Computed values

Al₂Cu₂NbTa (space group Amm2, #38) | r²SCAN | G 108 GPa | elastic modulus 270 GPa
Pb₂CuZr₆ (space group P6̄2m, #189) | r²SCAN | volume 22 Å³ per atom
Ag₂SrLi₂ (space group I4/mmm, #139), (1 1 0) face | r²SCAN | surface energy per unit area 0.6 J/m^2
Sn₂IrCa (space group Cmcm, #63) | the Boltzmann equation for a metal (on r²SCAN's electron-phonon coupling, with PBEsol's spin-orbit correction) | r2SCAN electron mean free path at 300 K, including any spin-orbit correction 8.4 nm | phonon-limited electrical resistivity at 300 K (r2SCAN, including any spin-orbit correction) 27.26 μΩ cm | line resistivity at 8 nm linewidth and 300 K (square cross-section, r2SCAN with any spin-orbit coupling correction) 32.6 μΩ cm | Drude relaxation time at 300 K 12.9 fs | resistivity anisotropy ρ_max/ρ_min (r2SCAN, with any spin-orbit correction) 2.29 | electrical resistivity due to phonon scattering at 300 K in the direction of highest conductivity (r²SCAN plus any spin-orbit coupling correction) 18.54 μΩ cm
Ca3GeN3 (space group R-3) | r²SCAN with the gap of HSE06, with independent particles | largest principal value of the long-wavelength refractive index n_∞ 2.50 | WDD single-effective-oscillator energy E_o 3.5 eV
PtLa (space group Cmcm, #63) | r²SCAN | computed band-gap energy 0.0 eV; vs lab value: band gap 0 eV (a metal, no gap)
V₆SnO₁₂ (space group R3̄, #148) | r²SCAN+U (remark: the magnetic order is undecided) | maximum magnetic moment on an individual atom 1.36 Bohr magnetons | volume magnetization μ_0M 0.61 T | magnitude of the spin polarisation P at the Fermi energy 100 % | energy of the lowest non-ferromagnetic order relative to the ferromagnetic state 1 meV per magnetic atom
Y₆CN₂ (space group C2/m, #12) | r²SCAN+rVV10 | maximum magnetic moment on an individual atom 0.13 Bohr magnetons | volume magnetization μ_0M 0.00 T | magnitude of the spin polarisation P at the Fermi energy 0.00 %
Au3Ta6VO19 (space group P63/m) | r²SCAN+rVV10 | crystallographic density D_x 9.93 g/cm³ | cohesive energy 6.67 eV/atom
ZrHf₄C₄ (space group P1̄, #2) | r²SCAN | volume 14 Å³ per atom
TiCu₂Se₃ (space group C2/m, #12) | perturbation theory (r²SCAN) | electronic contribution to the dielectric constant as entered in AMSET 15.7
Pd₃Ca₂ (space group Immm, #71) | r²SCAN+rVV10 | computed band-gap energy 0.0 eV
Fe₇O₂₀P₄ (space group P1̄, #2) | Boltzmann equation in r²SCAN+U (remark: without scattering by spins) | ratio of maximum to minimum directional lattice thermal conductivity at 300 K from the Boltzmann transport equation with r2SCAN+U 1.78 | minimum over directions of the lattice thermal conductivity κ_l at 300 K from Boltzmann transport using r2SCAN with a Hubbard U correction 2.12 W/m-K | κ_l,avg at T = 300 K from r²SCAN+U 2.97 W/m-K
Pt3Pb2Te2 (space group Pmmn) | r²SCAN | crystallographic density D_x 11.71 g/cm³ | cohesive energy 4.23 eV/atom | density of states at the Fermi level 0.24 per eV per atom
MoOs3 (space group P63/mmc), (20-21) surface | r²SCAN | workfunction 5.0 eV
double perovskite lanthanum magnesium titanate | r²SCAN | electronic part of the relative permittivity (ε_el) 4.81 | min ω_opt(Γ) 86 cm-1 | highest phonon frequency at Γ with the non-analytical term correction 712 cm-1 | average polar-mode frequency ⟨ω⟩ 185 cm-1
VMoO5 (space group P4/n) | r²SCAN+U+rVV10 | G 37 GPa | elastic modulus 83 GPa
V₃Sb (space group Pm3̄m, #221) | r²SCAN | crystallographic density D_x 7.60 g/cm³ | energy relative to competing phases 130 meV atom⁻¹ | cohesive energy 4.29 eV/atom | density of states at the Fermi level 0.34 per eV per atom
Ag2WSe4 (space group I-42m) | HSE06 | computed minimum vertical gap between the valence and conduction bands 2.01 eV
WGe₂ (tungsten digermanide) (space group I4/mmm, #139) | Eliashberg theory (on r²SCAN's linear response, with PBEsol's spin-orbit correction) | r2SCAN electronic specific heat coefficient γ, including any spin-orbit correction 1.47 mJ/(mol K²) | anisotropic Migdal–Eliashberg critical temperature T_c (r²SCAN, SOC-corrected where applicable) 0.0 K | EPC constant λ 0.20 | superconducting critical temperature T_c from the isotropic Eliashberg equations 0.0 K | electron–phonon coupling constant times mean square phonon energy (r2SCAN, including any spin–orbit correction) 74 meV² | Allen-Dynes logarithmic average frequency ω_ln (r2SCAN, any SOC correction included) 17.3 meV
Sr2Ga (space group C2/m), (100) surface | r²SCAN+rVV10 | workfunction 3.0 eV
MoOF₃ (molybdenum oxide trifluoride) (space group Cmcm, #63) | HSE06 (remark: without spin-orbit coupling) | N_v*K* (electrons, HSE06) 11.6 | effective mass m* of electrons along the axis of smallest mass from the HSE06 hybrid functional 0.21 m_e | effective mass m* of electrons along the axis of largest mass from the HSE06 hybrid functional 10.08 m_e | minimum vertical separation between the two lowest conduction bands near the CBM (HSE06) 0.31 eV | assured HSE06 conduction-band complexity factor 5.8 | assured DOS mass m_d* for electrons from HSE06 1.56 m_e
Cu₂SiS₃ (space group Cmc2₁, #36) | B3LYP | volume 19 Å³ per atom
Pd₄Sr₂As₃ (space group I4̄m2, #119) | r²SCAN | ΔE_f -0.9 eV/atom